Computed values

[DFT-r2SCAN] tetragonal Ca₂Cu₃AuSn₄ [P4̄m2, No. 115]: L* (CIELAB colour) = 73, a* = 14, CIE b* = -3, CIELAB chroma = 14
[r2SCAN+rVV10] tetragonal CaF [P4/nmm, No. 129]: L* (CIELAB colour) = 78, a* = -2, CIE b* = 34, CIELAB chroma = 34
[DFT-r2SCAN] tetragonal BaCu₂As₂ [P4/nmm, No. 129]: L* (CIELAB colour) = 61, a* = 3, CIE b* = -13, CIELAB chroma = 13
[DFT-r2SCAN] monoclinic Sr₂PdAu₂ [C2/m, No. 12]: L* (CIELAB colour) = 72, a* = -1, CIE b* = 4, CIELAB chroma = 4
[DFT-r2SCAN] Rh3Si4 [Pnma]: L* (CIELAB colour) = 73, a* = 1, CIE b* = 0.00, CIELAB chroma = 1
[DFT-r2SCAN] tetragonal Rh₃Ir₂Cu [P4/mmm, No. 123]: L* (CIELAB colour) = 91, a* = -1, CIE b* = 3, CIELAB chroma = 4
[DFT-r2SCAN] tetragonal Ca₅AgSn₄ [P4/mmm, No. 123]: L* (CIELAB colour) = 82, a* = 2, CIE b* = 20, CIELAB chroma = 20
[DFT-r2SCAN] Zr4AuC2 [Cmcm]: L* (CIELAB colour) = 70, a* = 3, CIE b* = 1, CIELAB chroma = 3
[DFT-r2SCAN] tetragonal La₂SnSi₂ [P4/mbm, No. 127]: L* (CIELAB colour) = 78, a* = 0.00, CIE b* = 1, CIELAB chroma = 2
[DFT-r2SCAN] Mg6Pt5 [Cmmm]: L* (CIELAB colour) = 83, a* = 2, CIE b* = 2, CIELAB chroma = 3
[DFT-r2SCAN] SrCu2AlSe4 [I-42m]: L* (CIELAB colour) = 51, a* = 7, CIE b* = -9, CIELAB chroma = 12
[DFT-r2SCAN] tetragonal CoNiPt [I4mm, No. 107]: L* (CIELAB colour) = 87, a* = -2, CIE b* = 4, CIELAB chroma = 4
[DFT-r2SCAN] cubic Mg₅Pd₁₀Si₁₆ [F4̄3m, No. 216]: L* (CIELAB colour) = 77, a* = -2, CIE b* = 1, CIELAB chroma = 2
[DFT-r2SCAN] Ca3Mg2Al [P4/mmm]: L* (CIELAB colour) = 82, a* = -3, CIE b* = 5, CIELAB chroma = 5
[DFT-r2SCAN] tetragonal CaLa₂Pd₄Ge₃ [P4̄m2, No. 115]: L* (CIELAB colour) = 72, a* = 0.00, CIE b* = 3, CIELAB chroma = 3
[DFT-r2SCAN] cubic CaLaAgAl [F4̄3m, No. 216]: L* (CIELAB colour) = 81, a* = -7, CIE b* = 1, CIELAB chroma = 7
[DFT-r2SCAN] tetragonal MnPt₆Sn [P4/mmm, No. 123]: L* (CIELAB colour) = 82, a* = 3, CIE b* = -2, CIELAB chroma = 3
[DFT-r2SCAN] tetragonal Nb₂VZn [P4/mmm, No. 123]: L* (CIELAB colour) = 80, a* = 2, CIE b* = 1, CIELAB chroma = 2
[DFT-r2SCAN] orthorhombic SrIn₅Ga₂ [Immm, No. 71]: L* (CIELAB colour) = 90, a* = 0.00, CIE b* = -1, CIELAB chroma = 1
[DFT-r2SCAN] hexagonal YIr₄Ga₆ [P6̄m2, No. 187]: L* (CIELAB colour) = 79, a* = 1, CIE b* = 2, CIELAB chroma = 2
[DFT-r2SCAN] tetragonal TaPdGa [I4mm, No. 107]: L* (CIELAB colour) = 77, a* = -2, CIE b* = 3, CIELAB chroma = 3
[r2SCAN+rVV10] PtAu2Sb6 [P-31m]: L* (CIELAB colour) = 86, a* = -3, CIE b* = 3, CIELAB chroma = 4
[DFT-r2SCAN] tetragonal SrZn₂Ge₂ [I4/mmm, No. 139]: L* (CIELAB colour) = 81, a* = 4, CIE b* = 11, CIELAB chroma = 11
[DFT-r2SCAN] tetragonal Zr₆IrAu [I4/mmm, No. 139]: L* (CIELAB colour) = 83, a* = 0.00, CIE b* = 7, CIELAB chroma = 7
[DFT-r2SCAN] orthorhombic HfCu₆Al₆ [Immm, No. 71]: L* (CIELAB colour) = 80, a* = 1, CIE b* = 2, CIELAB chroma = 2
[DFT-r2SCAN] ScRu4Sn6 [I-42m]: L* (CIELAB colour) = 73, a* = 0.00, CIE b* = -4, CIELAB chroma = 4
[DFT-r2SCAN] cubic La₄MgCo [F4̄3m, No. 216]: L* (CIELAB colour) = 85, a* = -1, CIE b* = 6, CIELAB chroma = 7
[DFT-r2SCAN] tetragonal Li₃La₂AlSn₄ [P4̄m2, No. 115]: L* (CIELAB colour) = 77, a* = 1, CIE b* = -4, CIELAB chroma = 4
[DFT-r2SCAN] rhombohedral SrNiCu₂ [R3̄m, No. 166]: L* (CIELAB colour) = 78, a* = -1, CIE b* = 1, CIELAB chroma = 1
[DFT-r2SCAN] rhombohedral Pt₂AgZn [R3̄m, No. 166]: L* (CIELAB colour) = 80, a* = 1, CIE b* = 10, CIELAB chroma = 10
[r2SCAN+rVV10] monoclinic RhVSe₄ [Cm, No. 8]: L* (CIELAB colour) = 73, a* = -1, CIE b* = 0.00, CIELAB chroma = 1
[DFT-r2SCAN] tetragonal Sr₂Pt₄CuGe₃ [P4̄m2, No. 115]: L* (CIELAB colour) = 76, a* = 4, CIE b* = 5, CIELAB chroma = 6